Simulation summary

Within MACE-MPA-0 (machine-learned potential), HfMoN₂ (space group P-6m2) is found to have a formation energy of -0.83 eV/atom.
ordered ZnSn₀.₅Ge₀.₅N₂ (space group Pc) was studied in DFT (LDA) (remark: doubtful: it includes the strain energy of another functional's geometry), where its formation energy equals -0.49 eV/atom.